{"formula": "gallium nitride", "sg": "No. 186", "case": "P on N's site at the perfect basal screw dislocation, Burgers vector 1/3⟨11-20⟩, line along ⟨11-20⟩, core structure: shuffle set, in the middle of a six-membered ring, one defect per 12.7 Å of line", "xc": "r²SCAN", "remark": "not checked against measurements", "transition level above the bulk valence band (+2/0, at the core) [eV]": 0.70}
{"formula": "carbon", "sg": "No. 227", "case": "Al on C's site at the 90° Shockley partial, Burgers vector 1/6⟨112⟩, line along ⟨110⟩, glide plane (111), core structure: glide set, with the double-period reconstruction, one defect per 10.1 Å of line", "xc": "r²SCAN", "remark": "not checked against measurements", "transition level above the bulk valence band (0/-1, at the core) [eV]": 0.71, "transition level above the bulk valence band (0/-1, in the bulk) [eV]": 0.64}
{"formula": "boron arsenide", "sg": "No. 216", "case": "Cd on B's site at the As core of the 90° Shockley partial, Burgers vector 1/6⟨112⟩, line along ⟨110⟩, glide plane (111), core structure: glide set, with the double-period reconstruction, one defect per 13.5 Å of line", "xc": "r²SCAN", "remark": "not checked against measurements", "transition level above the bulk valence band (0/-1, in the bulk) [eV]": 0.16}
{"formula": "InP", "sg": "F-43m", "case": "In vacancy at the In core of the 30° Shockley partial, Burgers vector 1/6⟨112⟩, line along ⟨110⟩, glide plane (111), core structure: glide set, with its core atoms paired along the line, one defect per 16.7 Å of line", "xc": "r²SCAN", "remark": "not checked against measurements; includes the potential of a charged line, which depends on the cell; a neighbour fills the vacancy at the core or in the bulk", "transition level above the bulk valence band (+1/-1, at the core) [eV]": 0.80}